DFT results

compound  space group  functional  result
As2Se2S  C2/m  r²SCAN+rVV10  mean phonon frequency (As) 139 cm-1; mean phonon frequency (Se) 127 cm-1; mean phonon frequency (S) 211 cm-1
YO(NO3)  Pcca  r²SCAN+rVV10  mean phonon frequency (Y) 193 cm-1; mean phonon frequency (N) 938 cm-1; mean phonon frequency (O) 477 cm-1
Sr5MnS6  C2/m  r²SCAN+rVV10  mean phonon frequency (Sr) 126 cm-1; mean phonon frequency (Mn) 80 cm-1; mean phonon frequency (S) 202 cm-1
TbAsSe  Pnma  DFT-r2SCAN  mean phonon frequency 136 cm-1; Debye temperature of the mean phonon frequency 261 K; widest phonon gap 0 cm-1; zero point energy 25.3 meV/atom; isochoric specific heat at 298 K 0.230 J/(g K)
NiAlCr4S8  F-43m  DFT-r2SCAN  mean phonon frequency (Ni) 168 cm-1; mean phonon frequency (Al) 317 cm-1; mean phonon frequency (Cr) 232 cm-1; mean phonon frequency (S) 282 cm-1
NaBa2AgO4  P4/mmm  DFT-r2SCAN  mean phonon frequency (Na) 214 cm-1; mean phonon frequency (Ag) 194 cm-1; mean phonon frequency (Ba) 102 cm-1; mean phonon frequency (O) 338 cm-1
Bi2NiGeO6  R3  r²SCAN+U  mean phonon frequency (Bi) 100 cm-1; mean phonon frequency (Ni) 219 cm-1; mean phonon frequency (Ge) 269 cm-1; mean phonon frequency (O) 407 cm-1
Cs2LiGaF6  P-3m1  DFT-r2SCAN  mean phonon frequency (Cs) 60 cm-1; mean phonon frequency (Li) 359 cm-1; mean phonon frequency (Ga) 255 cm-1; mean phonon frequency (F) 274 cm-1
Sr6ScAl(BO3)6  R-3  DFT-r2SCAN  mean phonon frequency (Sr) 141 cm-1; mean phonon frequency (Sc) 277 cm-1; mean phonon frequency (Al) 415 cm-1; mean phonon frequency (B) 901 cm-1; mean phonon frequency (O) 483 cm-1
LiNdSn  P63mc  DFT-r2SCAN  mean phonon frequency (Li) 321 cm-1; mean phonon frequency (Nd) 91 cm-1; mean phonon frequency (Sn) 102 cm-1
NbNiP  Pnma  DFT-r2SCAN  mean phonon frequency 240 cm-1; Debye temperature of the mean phonon frequency 460 K; widest phonon gap 65 cm-1; zero point energy 44.6 meV/atom; isochoric specific heat at 298 K 0.362 J/(g K)
glaserite-type Na3Fe(PO4)2  -  r²SCAN+U  mean phonon frequency (Na) 183 cm-1; mean phonon frequency (Fe) 248 cm-1; mean phonon frequency (P) 640 cm-1; mean phonon frequency (O) 496 cm-1
Pt5TlSi  P4/mmm  DFT-r2SCAN  mean phonon frequency (Pt) 103 cm-1; mean phonon frequency (Tl) 97 cm-1; mean phonon frequency (Si) 332 cm-1
half-Heusler MgCuSn  -  DFT-r2SCAN  mean phonon frequency (Mg) 212 cm-1; mean phonon frequency (Cu) 150 cm-1; mean phonon frequency (Sn) 113 cm-1
monoclinic silver(II) oxide  -  DFT-r2SCAN  mean phonon frequency (Ag) 142 cm-1; mean phonon frequency (O) 402 cm-1
Ba4Co6F19  C2  r²SCAN+U  mean phonon frequency (Ba) 103 cm-1; mean phonon frequency (Co) 208 cm-1; mean phonon frequency (F) 261 cm-1